Relaxed structures from a DFT study of an O vacancy near the interface of amorphous Al2O3 on bixbyite In2O3(001)

They can include metastable forms and reference structures, such as a clean host or a free molecule. Learned potentials proposed many of the starting structures, and made any amorphous part.

A periodic cell (Al44In48O137, charge +1, net moment 1 μB), relaxed in r2SCAN:
229
Lattice="10.1571 0 0 0 10.1571 0 0 0 26.5713" pbc="T T T"
O 8.829 6.358 0.011
O 6.493 4.124 0.065
O 3.825 9.603 0.272
In 2.702 7.924 1.017
In 7.822 2.707 1.113
In 0.054 4.909 1.102
In 0.157 9.877 1.059
In 5.27 0.613 1.224
In 2.678 2.755 1.17
In 7.603 7.791 1.173
In 5.377 5.486 1.314
O 1.241 6.443 2.029
O 9.293 1.279 2.059
O 4.136 4.071 2.136
O 6.281 9.134 2.121
O 4.017 6.851 2.332
O 1.688 9.246 2.389
O 3.628 1.368 2.501
O 8.7 4.139 2.472
O 6.811 6.376 2.541
O 9.071 8.693 2.461
O 6.47 1.782 2.595
O 1.331 3.675 2.566
In 7.797 0.155 3.337
In 2.648 5.271 3.304
In 0.47 7.767 3.634
In 4.885 2.716 3.745
In 9.967 2.701 3.68
In 5.514 7.799 3.704
In 2.651 0.194 4.007
In 7.782 5.241 4.086
O 1.34 1.747 4.812
O 6.422 3.696 4.818
O 1.706 6.382 4.84
O 9.097 6.831 4.793
O 3.977 8.758 4.757
O 8.733 1.295 4.853
O 3.639 4.161 4.87
O 6.777 9.218 4.859
O 6.309 6.459 5.243
O 1.229 9.132 5.183
O 4.089 1.364 5.255
O 9.202 4.046 5.25
In 0.139 0.509 6.222
In 2.674 2.725 6.233
In 7.759 2.709 6.235
In 5.207 4.918 6.247
In 0.145 5.602 6.228
In 2.653 7.799 6.216
In 7.749 7.798 6.224
In 5.209 9.993 6.224
O 6.322 1.377 7.193
O 1.255 4.063 7.208
O 4.078 6.455 7.196
O 9.179 9.131 7.189
O 3.628 9.22 7.549
O 1.707 1.288 7.577
O 9.101 1.739 7.637
O 6.784 4.137 7.561
O 8.721 6.367 7.557
O 1.327 6.833 7.641
O 6.399 8.764 7.631
O 4.013 3.676 7.668
In 7.745 0.174 8.414
In 2.668 5.254 8.442
In 0.487 2.705 8.764
In 5.557 2.712 8.785
In 4.854 7.799 8.755
In 9.939 7.789 8.771
In 2.663 0.168 9.111
In 7.76 5.248 9.096
O 4.007 1.732 9.944
O 9.104 3.657 9.882
O 6.404 6.829 9.853
O 1.318 8.755 9.912
O 6.781 1.279 9.962
O 1.707 4.126 9.994
O 3.628 6.38 9.979
O 8.707 9.216 9.958
O 6.362 4.064 10.32
O 9.178 6.435 10.343
O 4.079 9.15 10.332
O 1.234 1.359 10.366
In 5.194 0.522 11.331
In 2.667 2.672 11.345
In 7.776 2.705 11.291
In 0.125 4.873 11.3
In 5.242 5.607 11.285
In 2.676 7.816 11.308
In 7.712 7.788 11.287
In 0.107 9.988 11.316
O 4.136 4.025 12.183
O 1.224 6.418 12.339
O 6.264 9.121 12.277
O 9.174 1.353 12.416
O 6.787 6.366 12.642
O 6.426 1.802 12.664
O 8.75 4.109 12.664
O 4.016 6.873 12.716
O 9.079 8.749 12.672
O 1.663 9.172 12.702
O 1.351 3.628 12.769
O 3.61 1.29 12.873
In 2.723 5.254 13.36
In 7.667 0.103 13.453
In 4.912 2.735 13.848
In 0.389 7.714 13.803
In 9.992 2.711 13.92
In 5.511 7.743 13.955
In 7.864 5.31 14.159
In 2.573 0.041 14.291
O 3.763 4.204 14.829
O 8.933 6.957 14.936
O 6.98 8.951 14.951
O 6.692 3.592 15.093
O 4.143 9.025 15.071
O 8.692 1.11 15.243
O 5.789 1.229 15.217
O 1.088 1.402 15.157
O 2.058 6.248 15.222
O 6.108 6.17 15.324
O 9.333 4.128 15.367
O 1.107 8.879 15.495
Al 7.246 2.016 15.743
Al 8.008 8.049 15.997
Al 4.794 0.124 16.135
Al 10.132 0.172 16.132
Al 6.036 4.747 16.3
Al 3.029 4.932 16.26
O 3.378 1.159 16.403
O 1.589 3.874 16.564
Al 1.684 7.331 16.615
Al 1.925 2.072 16.75
Al 0.011 4.764 16.749
O 9.162 9.047 16.991
O 4.619 4.108 17.165
O 0.132 6.496 17.264
O 7.477 4.866 17.447
O 7.241 2.087 17.501
O 7.135 7.58 17.459
O 0.626 1.088 17.615
O 2.888 6.175 17.559
O 5.625 9.871 17.637
O 1.533 8.468 18.073
O 9.71 3.844 18.356
Al 9.94 8.068 18.359
Al 7.944 3.411 18.478
Al 7.631 6.279 18.498
O 2.438 2.697 18.566
Al 4.161 3.175 18.575
Al 5.936 8.3 18.632
Al 6.585 0.844 18.658
O 4.236 7.93 18.992
Al 0.941 0.659 19.29
Al 1.083 3.646 19.268
Al 3.22 6.114 19.313
Al 2.724 8.677 19.349
O 5.114 1.83 19.381
O 6.325 6.682 19.571
O 8.978 6.94 19.556
O 6.958 9.51 19.636
O 6.875 4.034 19.743
O 4.184 4.537 19.716
O 9.885 9.511 19.66
O 2.601 0.23 19.77
O 7.898 1.771 19.832
O 1.688 5.11 19.947
O 2.29 7.364 20.428
O 0.53 2.359 20.564
Al 4.122 0.945 20.744
Al 5.969 5.386 20.706
Al 8.388 9.465 20.68
Al 6.522 2.665 20.906
Al 9.021 2.011 21.204
Al 8.644 6.609 21.349
O 4.386 6.121 21.422
O 3.259 2.368 21.474
Al 3.837 4.184 21.506
Al 1.662 6.098 21.593
O 5.731 1.205 21.687
O 5.537 3.889 21.849
O 7.344 5.606 21.848
O 3.857 9.466 21.771
O 9.091 0.421 21.929
O 7.969 8.198 21.857
O 7.939 2.995 22.076
O 10.099 5.881 22.098
Al 3.977 7.658 22.203
Al 1.69 2.694 22.322
O 2.294 4.481 22.327
O 1.449 0.914 22.775
O 2.423 7.221 22.924
Al 2.969 0.055 23.102
Al 7.057 4.223 23.148
Al 10.118 0.063 23.363
Al 6.963 8.235 23.39
Al 5.784 1.187 23.456
O 5.233 7.713 23.514
Al 10.095 4.938 23.676
O 0.644 3.239 23.751
O 0.109 8.568 23.912
O 4.109 1.032 24.006
O 6.891 9.977 23.965
O 6.252 2.727 24.142
O 8.494 4.676 24.242
O 6.168 5.34 24.231
O 7.973 7.332 24.475
Al 1.759 7.823 24.544
O 2.549 9.41 24.546
O 9.41 1.03 24.692
O 0.936 6.007 24.679
Al 4.914 6.423 24.879
O 4.052 4.657 25.133
Al 7.894 0.34 25.373
Al 0.305 2.379 25.369
Al 2.438 5.285 25.392
Al 7.506 5.749 25.373
Al 9.46 7.784 25.423
Al 5.289 3.376 25.492
Al 3.236 0.6 25.643
O 3.199 6.928 25.556
O 1.615 1.382 26.176
O 4.254 2.107 26.342
O 6.037 6.769 26.301
O 0.908 8.192 26.287
O 8.598 9.153 26.298
O 6.917 1.183 26.491
O 9.461 3.243 26.482
O 1.745 4.207 26.513

A periodic cell (Al44In48O137, charge +2), relaxed in r2SCAN:
229
Lattice="10.1571 0 0 0 10.1571 0 0 0 26.5713" pbc="T T T"
O 6.621 4.126 0.08
O 3.858 9.447 0.289
In 0.051 4.888 0.992
In 2.648 7.822 0.973
In 0.201 9.883 0.985
In 2.724 2.731 1.074
In 5.274 0.541 1.236
In 7.837 2.687 1.158
In 5.293 5.429 1.197
In 7.609 7.744 1.163
O 1.239 6.357 1.959
O 9.319 1.25 2.056
O 6.306 9.093 2.126
O 4.145 4 2.151
O 3.984 6.792 2.292
O 1.349 3.649 2.401
O 9.087 8.665 2.429
O 1.683 9.179 2.365
O 3.632 1.321 2.482
O 8.751 4.135 2.481
O 6.757 6.312 2.498
O 6.481 1.733 2.614
In 7.832 0.118 3.32
In 2.654 5.216 3.266
In 9.998 2.695 3.631
In 0.475 7.746 3.592
In 4.889 2.678 3.732
In 5.518 7.748 3.661
In 2.657 0.162 3.967
In 7.781 5.225 4.047
O 3.997 8.726 4.72
O 8.759 1.285 4.83
O 1.361 1.755 4.77
O 6.427 3.678 4.803
O 1.712 6.366 4.783
O 9.107 6.815 4.763
O 6.792 9.189 4.836
O 3.638 4.142 4.86
O 4.09 1.334 5.24
O 9.224 4.035 5.226
O 6.324 6.44 5.224
O 1.246 9.125 5.157
In 0.158 0.512 6.193
In 2.692 2.712 6.218
In 7.783 2.702 6.207
In 5.224 4.901 6.227
In 0.157 5.592 6.2
In 2.671 7.787 6.18
In 7.765 7.787 6.198
In 5.232 9.974 6.192
O 6.343 1.37 7.161
O 1.278 4.063 7.197
O 4.094 6.446 7.17
O 9.197 9.13 7.154
O 6.814 4.134 7.545
O 8.744 6.368 7.535
O 3.646 9.212 7.519
O 1.724 1.286 7.554
O 9.128 1.743 7.617
O 4.037 3.668 7.65
O 1.345 6.829 7.6
O 6.419 8.758 7.607
In 7.767 0.175 8.385
In 2.692 5.255 8.424
In 4.875 7.799 8.732
In 9.966 7.796 8.742
In 0.51 2.711 8.755
In 5.591 2.716 8.767
In 2.695 0.179 9.09
In 7.789 5.254 9.084
O 6.433 6.835 9.826
O 6.818 1.297 9.93
O 4.034 1.754 9.935
O 9.142 3.678 9.877
O 1.347 8.765 9.876
O 8.739 9.224 9.924
O 1.736 4.138 9.993
O 3.654 6.386 9.96
O 1.273 1.377 10.347
O 6.386 4.073 10.311
O 9.222 6.444 10.321
O 4.105 9.164 10.302
In 5.226 0.539 11.302
In 7.82 2.725 11.278
In 0.174 4.9 11.311
In 5.279 5.625 11.28
In 2.698 7.831 11.288
In 7.746 7.797 11.266
In 0.133 10.007 11.286
In 2.696 2.698 11.354
O 4.16 4.06 12.219
O 6.304 9.145 12.23
O 9.221 1.385 12.392
O 1.271 6.44 12.356
O 6.457 1.815 12.623
O 6.834 6.371 12.613
O 9.108 8.774 12.639
O 8.813 4.127 12.671
O 4.051 6.909 12.691
O 1.69 9.204 12.661
O 1.427 3.671 12.818
O 3.642 1.338 12.87
In 7.708 0.144 13.423
In 2.79 5.305 13.423
In 4.977 2.772 13.82
In 0.407 7.755 13.789
In 10.03 2.738 13.942
In 5.539 7.79 13.913
In 7.929 5.326 14.171
In 2.562 0.082 14.265
O 4.105 4.468 14.906
O 8.971 6.983 14.919
O 6.99 8.999 14.887
O 4.163 9.108 15.026
O 1.095 1.413 15.146
O 6.759 3.609 15.05
O 8.704 1.13 15.22
O 5.814 1.32 15.218
O 2.123 6.261 15.271
O 6.232 6.262 15.297
O 9.382 4.132 15.427
O 1.128 8.898 15.463
Al 7.294 2.047 15.787
Al 7.953 8.04 15.938
Al 4.771 0.233 16.083
Al 10.13 0.164 16.121
Al 5.884 4.754 16.115
Al 3.114 4.984 16.329
O 3.373 1.247 16.409
O 1.688 3.896 16.482
Al 1.722 7.368 16.643
Al 1.899 2.101 16.79
Al 0.122 4.777 16.781
O 9.119 9.023 16.927
O 4.636 4.092 17.221
O 0.21 6.499 17.286
O 7.408 4.897 17.356
O 7.014 7.657 17.402
O 5.63 10.002 17.549
O 0.589 1.091 17.589
O 7.376 2.084 17.576
O 3.076 6.27 17.6
O 1.438 8.549 18.02
Al 9.842 8.058 18.32
Al 7.993 3.561 18.371
O 9.797 3.962 18.436
Al 7.396 6.299 18.393
Al 5.839 8.465 18.477
O 2.384 2.787 18.604
Al 4.12 3.189 18.62
Al 6.563 0.87 18.7
O 4.191 8.199 19.035
Al 0.752 0.648 19.299
Al 3.845 6.367 19.281
O 5.888 6.443 19.28
Al 2.558 8.678 19.341
O 5.05 1.816 19.417
Al 1.074 3.548 19.547
O 8.733 6.897 19.461
O 6.817 9.431 19.589
O 9.737 9.447 19.638
O 6.907 3.885 19.72
O 2.428 0.217 19.816
O 4.135 4.541 19.757
O 7.76 1.423 20.094
O 2.176 7.116 20.104
O 0.302 2.129 20.345
Al 5.89 5.233 20.632
Al 8.226 9.651 20.67
Al 3.978 0.939 20.756
Al 6.441 2.563 20.936
O 1.746 4.548 20.919
Al 8.981 1.976 21.325
O 4.35 6.221 21.319
Al 8.488 6.695 21.276
O 3.136 2.381 21.478
Al 1.501 6.273 21.478
Al 3.664 4.213 21.572
O 7.218 5.64 21.746
O 5.577 1.169 21.751
O 5.445 3.871 21.808
O 7.832 8.28 21.805
O 3.743 9.421 21.761
O 9.127 0.391 22.036
O 9.969 6.017 22.028
O 7.836 2.985 22.096
Al 3.994 7.668 22.257
Al 1.915 2.731 22.747
O 2.333 7.231 22.752
O 1.489 0.963 22.983
Al 6.912 4.228 23.119
Al 2.943 10.132 23.151
O 2.909 4.186 23.294
Al 6.95 8.297 23.393
Al 10.131 0.09 23.462
Al 5.717 1.181 23.507
O 5.221 7.77 23.546
O 0.455 3.273 23.611
Al 9.952 4.974 23.587
O 0.097 8.563 23.931
O 6.886 10.02 24.006
O 4.059 0.954 24.07
O 6.156 2.74 24.163
O 8.365 4.698 24.177
O 6.026 5.348 24.219
O 7.939 7.329 24.445
Al 1.716 7.682 24.491
O 0.901 5.932 24.572
O 2.571 9.253 24.558
O 9.451 1.072 24.793
Al 4.918 6.506 24.939
Al 2.562 4.965 24.986
O 3.158 6.75 25.274
Al 7.916 0.374 25.401
Al 0.404 2.488 25.435
Al 7.446 5.731 25.355
Al 9.432 7.768 25.401
Al 5.352 3.3 25.636
Al 3.217 0.437 25.684
O 4.19 4.657 25.806
O 1.688 3.798 26.027
O 1.583 1.186 26.283
O 6.067 6.818 26.308
O 0.908 8.098 26.273
O 8.603 9.146 26.298
O 4.283 1.966 26.377
O 6.91 1.197 26.515
O 9.418 3.259 26.495
O 8.816 6.336 26.541

A periodic cell (Al44In48O137, charge +1, net moment 1 μB), relaxed in r2SCAN:
229
Lattice="10.1571 0 0 0 10.1571 0 0 0 26.5713" pbc="T T T"
O 6.627 4.136 0.071
O 3.861 9.45 0.285
In 0.042 4.899 1.009
In 2.646 7.829 0.986
In 0.199 9.89 0.999
In 2.721 2.733 1.081
In 5.272 0.545 1.244
In 7.839 2.695 1.163
In 5.299 5.436 1.209
In 7.61 7.749 1.173
O 1.237 6.367 1.963
O 9.314 1.26 2.055
O 4.146 4.002 2.145
O 6.304 9.099 2.128
O 3.987 6.796 2.293
O 1.346 3.658 2.396
O 9.088 8.673 2.43
O 1.684 9.188 2.367
O 3.631 1.325 2.481
O 8.746 4.143 2.483
O 6.761 6.317 2.502
O 6.481 1.742 2.611
In 7.83 0.126 3.331
In 2.655 5.224 3.274
In 9.999 2.703 3.64
In 0.474 7.754 3.604
In 4.891 2.686 3.738
In 5.514 7.754 3.672
In 2.658 0.169 3.975
In 7.782 5.232 4.058
O 3.994 8.734 4.728
O 8.76 1.291 4.837
O 1.364 1.763 4.775
O 6.428 3.683 4.81
O 1.712 6.371 4.792
O 9.105 6.823 4.771
O 6.79 9.197 4.843
O 3.641 4.148 4.863
O 4.092 1.344 5.244
O 9.226 4.041 5.231
O 6.324 6.447 5.231
O 1.243 9.131 5.164
In 0.159 0.517 6.202
In 2.692 2.72 6.224
In 7.783 2.709 6.216
In 5.224 4.909 6.234
In 0.159 5.597 6.208
In 2.671 7.793 6.189
In 7.765 7.794 6.207
In 5.232 9.984 6.201
O 6.341 1.378 7.175
O 1.278 4.069 7.21
O 4.096 6.453 7.183
O 9.198 9.137 7.168
O 8.746 6.374 7.546
O 3.647 9.22 7.53
O 1.724 1.293 7.563
O 9.126 1.75 7.628
O 6.813 4.141 7.556
O 1.349 6.835 7.614
O 6.421 8.766 7.618
O 4.035 3.675 7.66
In 7.768 0.182 8.393
In 2.693 5.261 8.435
In 4.877 7.805 8.739
In 9.968 7.803 8.749
In 0.51 2.718 8.762
In 5.591 2.724 8.774
In 2.697 0.187 9.096
In 7.791 5.261 9.091
O 6.434 6.841 9.84
O 6.821 1.303 9.946
O 9.144 3.686 9.891
O 1.347 8.773 9.89
O 8.737 9.233 9.939
O 4.036 1.764 9.953
O 1.739 4.147 10.012
O 3.657 6.39 9.977
O 6.389 4.078 10.327
O 9.222 6.454 10.338
O 4.107 9.17 10.315
O 1.274 1.387 10.361
In 5.231 0.544 11.306
In 7.824 2.731 11.286
In 0.177 4.91 11.318
In 5.28 5.632 11.288
In 2.699 7.837 11.293
In 7.746 7.804 11.271
In 0.132 10.016 11.29
In 2.697 2.707 11.364
O 4.165 4.069 12.241
O 6.302 9.151 12.247
O 9.227 1.392 12.411
O 1.272 6.446 12.374
O 6.464 1.82 12.639
O 6.833 6.38 12.63
O 8.82 4.133 12.686
O 4.05 6.92 12.711
O 9.104 8.783 12.653
O 1.686 9.209 12.672
O 1.438 3.678 12.845
O 3.644 1.346 12.89
In 7.711 0.151 13.431
In 2.794 5.315 13.435
In 4.983 2.78 13.824
In 0.402 7.764 13.792
In 5.54 7.803 13.921
In 10.037 2.745 13.951
In 7.933 5.334 14.178
In 2.561 0.086 14.264
O 4.128 4.495 14.929
O 8.974 6.987 14.938
O 6.989 9.013 14.903
O 4.158 9.123 15.049
O 6.762 3.619 15.059
O 8.709 1.136 15.238
O 5.812 1.335 15.238
O 1.104 1.416 15.166
O 2.126 6.264 15.29
O 6.243 6.281 15.315
O 9.383 4.131 15.445
O 1.127 8.9 15.476
Al 7.298 2.058 15.796
Al 7.947 8.042 15.946
Al 10.13 0.169 16.132
Al 4.767 0.25 16.101
Al 5.865 4.764 16.105
Al 3.115 4.996 16.345
O 3.385 1.271 16.458
O 1.692 3.904 16.497
Al 1.719 7.38 16.648
Al 1.897 2.107 16.806
Al 0.125 4.785 16.79
O 9.118 9.026 16.938
O 4.638 4.101 17.237
O 0.214 6.505 17.301
O 7.407 4.906 17.363
O 7.012 7.669 17.417
O 0.585 1.098 17.603
O 7.379 2.091 17.586
O 3.078 6.28 17.616
O 5.632 10.011 17.561
O 1.437 8.559 18.029
Al 9.84 8.063 18.329
Al 7.991 3.572 18.375
O 9.796 3.97 18.447
Al 7.391 6.306 18.399
Al 5.837 8.475 18.488
O 2.378 2.794 18.619
Al 4.116 3.188 18.623
Al 6.566 0.877 18.709
O 4.191 8.208 19.049
Al 0.75 0.654 19.31
Al 3.846 6.373 19.294
O 5.883 6.447 19.286
Al 2.556 8.683 19.35
O 5.05 1.82 19.426
O 8.729 6.904 19.466
Al 1.07 3.556 19.556
O 6.816 9.438 19.6
O 9.736 9.452 19.649
O 6.905 3.885 19.725
O 2.426 0.222 19.824
O 4.135 4.542 19.763
O 7.761 1.426 20.105
O 2.17 7.124 20.109
O 0.3 2.135 20.354
Al 5.887 5.232 20.635
Al 8.224 9.658 20.68
Al 3.978 0.941 20.763
Al 6.439 2.566 20.942
O 1.746 4.559 20.918
Al 8.982 1.982 21.339
O 4.346 6.228 21.319
Al 8.484 6.702 21.282
O 3.133 2.383 21.478
Al 1.497 6.28 21.484
Al 3.66 4.214 21.573
O 7.217 5.642 21.743
O 5.576 1.173 21.757
O 5.442 3.875 21.811
O 7.828 8.285 21.811
O 3.744 9.424 21.762
O 9.126 0.395 22.044
O 9.965 6.021 22.027
O 7.831 2.99 22.1
Al 3.992 7.671 22.265
Al 1.917 2.728 22.754
O 2.329 7.241 22.752
O 1.489 0.961 22.981
Al 6.909 4.232 23.125
Al 2.941 10.129 23.154
O 2.908 4.186 23.289
Al 6.946 8.3 23.401
Al 10.131 0.093 23.47
Al 5.714 1.184 23.514
O 5.219 7.775 23.549
O 0.447 3.271 23.592
Al 9.95 4.972 23.588
O 0.094 8.565 23.929
O 6.885 10.025 24.008
O 4.054 0.958 24.067
O 6.15 2.747 24.162
O 8.364 4.7 24.177
O 6.031 5.361 24.208
O 7.94 7.331 24.443
Al 1.713 7.682 24.501
O 0.906 5.925 24.561
O 2.57 9.253 24.56
O 9.448 1.081 24.79
Al 4.914 6.494 24.947
Al 2.564 4.964 24.981
O 3.156 6.747 25.261
Al 7.915 0.382 25.405
Al 0.409 2.49 25.443
Al 7.443 5.733 25.361
Al 9.427 7.775 25.406
Al 5.354 3.297 25.646
Al 3.215 0.441 25.688
O 4.199 4.664 25.79
O 1.7 3.782 26.004
O 1.581 1.184 26.274
O 6.066 6.819 26.306
O 0.907 8.089 26.264
O 8.6 9.154 26.296
O 4.279 1.97 26.374
O 6.902 1.215 26.505
O 9.423 3.27 26.494
O 8.813 6.343 26.54

A periodic cell (Al44In48O137, charge +2), relaxed in r2SCAN:
229
Lattice="10.1571 0 0 0 10.1571 0 0 0 26.5713" pbc="T T T"
O 6.441 4.136 0.045
O 8.778 6.339 0.022
O 3.857 9.599 0.291
In 2.739 7.862 0.963
In 7.792 2.697 1.139
In 0.079 4.9 1.053
In 0.246 9.918 1.06
In 5.279 0.617 1.211
In 2.689 2.778 1.154
In 7.6 7.803 1.178
In 5.345 5.518 1.327
O 1.249 6.41 2.023
O 9.305 1.268 2.078
O 4.138 4.078 2.132
O 6.29 9.139 2.139
O 4.019 6.852 2.379
O 9.1 8.702 2.434
O 1.74 9.197 2.398
O 3.644 1.384 2.503
O 1.34 3.677 2.546
O 8.704 4.143 2.479
O 6.807 6.38 2.542
O 6.47 1.777 2.606
In 7.822 0.147 3.325
In 2.643 5.266 3.303
In 0.491 7.763 3.602
In 4.884 2.715 3.742
In 9.972 2.707 3.662
In 5.527 7.807 3.71
In 2.666 0.187 3.989
In 7.794 5.244 4.076
O 8.74 1.299 4.848
O 1.347 1.749 4.795
O 6.424 3.699 4.809
O 1.713 6.386 4.837
O 9.111 6.838 4.777
O 3.996 8.763 4.767
O 3.643 4.16 4.864
O 6.798 9.221 4.859
O 9.21 4.049 5.248
O 6.324 6.459 5.243
O 1.24 9.135 5.175
O 4.094 1.361 5.255
In 0.148 0.512 6.205
In 2.679 2.722 6.221
In 7.768 2.71 6.222
In 5.216 4.917 6.237
In 0.153 5.607 6.215
In 2.657 7.805 6.207
In 7.763 7.8 6.215
In 5.219 9.992 6.22
O 6.334 1.377 7.18
O 1.264 4.064 7.193
O 4.083 6.454 7.18
O 9.19 9.133 7.178
O 6.794 4.136 7.549
O 8.729 6.368 7.545
O 3.635 9.218 7.543
O 1.713 1.288 7.564
O 9.11 1.738 7.625
O 1.333 6.835 7.63
O 6.407 8.763 7.622
O 4.023 3.674 7.653
In 7.757 0.172 8.403
In 2.676 5.253 8.426
In 4.862 7.796 8.744
In 0.495 2.704 8.751
In 5.566 2.709 8.772
In 9.945 7.788 8.763
In 2.667 0.165 9.101
In 7.769 5.245 9.085
O 6.412 6.823 9.836
O 6.788 1.277 9.944
O 4.014 1.728 9.924
O 9.113 3.654 9.869
O 1.323 8.754 9.899
O 8.714 9.21 9.948
O 1.714 4.122 9.974
O 3.635 6.378 9.959
O 6.372 4.057 10.305
O 9.188 6.429 10.328
O 4.082 9.147 10.318
O 1.24 1.355 10.352
In 5.2 0.517 11.313
In 2.674 2.669 11.328
In 7.785 2.697 11.278
In 0.137 4.869 11.287
In 5.252 5.601 11.27
In 2.68 7.812 11.294
In 7.72 7.777 11.28
In 0.112 9.983 11.311
O 4.142 4.018 12.161
O 1.235 6.412 12.32
O 6.269 9.111 12.253
O 9.175 1.348 12.395
O 6.429 1.789 12.645
O 8.764 4.103 12.65
O 6.795 6.351 12.627
O 4.028 6.869 12.686
O 9.087 8.741 12.665
O 1.665 9.161 12.693
O 3.616 1.289 12.848
O 1.368 3.633 12.755
In 2.743 5.252 13.347
In 7.663 0.092 13.435
In 4.919 2.728 13.827
In 0.397 7.696 13.794
In 9.998 2.717 13.902
In 5.506 7.73 13.939
In 7.873 5.289 14.153
In 2.578 0.046 14.271
O 3.862 4.274 14.818
O 8.937 6.939 14.915
O 6.963 8.937 14.93
O 1.065 1.379 15.086
O 6.687 3.567 15.058
O 4.132 9.012 15.057
O 8.661 1.085 15.213
O 5.762 1.224 15.22
O 2.105 6.269 15.191
O 6.156 6.173 15.322
O 9.329 4.11 15.376
O 1.128 8.86 15.5
Al 7.23 1.999 15.743
Al 10.089 0.144 16.039
Al 7.956 7.994 15.971
Al 4.765 0.115 16.13
Al 3.04 4.941 16.244
Al 5.995 4.712 16.25
O 3.331 1.135 16.381
O 1.61 3.86 16.454
Al 1.712 7.349 16.58
Al 1.9 2.082 16.737
Al 0.042 4.719 16.76
O 9.156 8.982 16.931
O 4.585 4.123 17.172
O 0.199 6.483 17.224
O 7.429 4.794 17.419
O 0.592 1.045 17.508
O 7.239 2.065 17.503
O 7.093 7.544 17.463
O 2.848 6.191 17.557
O 5.579 9.868 17.641
O 1.525 8.56 18.157
Al 9.853 7.926 18.299
O 9.739 3.813 18.37
Al 7.96 3.374 18.506
Al 7.518 6.186 18.471
O 2.384 2.757 18.559
Al 4.108 3.222 18.602
Al 6.529 0.863 18.651
Al 5.952 8.314 18.651
Al 1.012 0.06 18.856
O 4.274 7.858 18.989
Al 3.153 6.077 19.317
O 5.086 1.876 19.384
Al 1.045 3.608 19.433
O 8.947 6.779 19.413
Al 2.854 8.65 19.486
O 9.783 9.358 19.588
O 6.927 9.552 19.624
O 2.593 0.221 19.703
O 4.193 4.589 19.735
O 6.388 6.716 19.68
O 6.907 4.071 19.771
O 7.917 1.796 19.853
O 1.714 5.088 20.046
O 2.281 7.334 20.434
Al 8.359 9.555 20.67
Al 4.052 1.01 20.753
Al 5.953 5.385 20.765
Al 6.489 2.665 20.916
O 0.445 2.772 20.948
Al 8.494 6.657 21.145
Al 9.018 2.074 21.273
O 3.211 2.463 21.465
O 4.403 6.123 21.5
Al 3.792 4.262 21.563
O 5.67 1.198 21.679
Al 1.606 6.154 21.662
O 3.808 9.437 21.735
O 7.908 8.229 21.777
O 9.112 0.443 21.922
O 5.505 3.894 21.858
O 7.343 5.619 21.93
O 9.988 6.173 22.01
O 7.835 2.941 22.13
Al 4.016 7.655 22.264
Al 1.657 2.702 22.379
O 2.293 4.607 22.506
O 1.451 0.865 22.701
O 2.428 7.292 22.95
Al 2.922 10.146 23.116
Al 6.998 4.155 23.189
Al 10.142 0.078 23.384
Al 7.027 8.182 23.374
Al 5.774 1.125 23.452
O 5.295 7.687 23.541
Al 9.45 5.849 23.674
O 4.112 0.928 24.006
O 0.089 8.587 23.971
O 6.946 9.935 23.957
O 1.192 3.107 24.072
O 6.195 2.673 24.155
O 8.444 4.581 24.28
O 6.08 5.245 24.314
O 8.187 7.13 24.301
O 0.803 6.048 24.603
Al 1.81 7.766 24.63
O 2.45 9.443 24.603
O 9.466 1.079 24.727
Al 2.058 4.634 24.729
O 3.854 4.612 24.943
Al 4.789 6.388 24.897
Al 7.927 0.378 25.362
Al 5.177 3.437 25.395
Al 0.401 2.422 25.535
Al 7.398 5.537 25.532
Al 9.491 7.819 25.5
O 3.233 7.023 25.582
Al 3.22 0.568 25.669
O 4.202 2.129 26.301
O 6.042 6.746 26.288
O 8.529 9.123 26.262
O 1.564 1.254 26.412
O 1.633 4.053 26.373
O 0.886 8.189 26.363
O 6.927 1.169 26.508
O 9.381 3.239 26.524
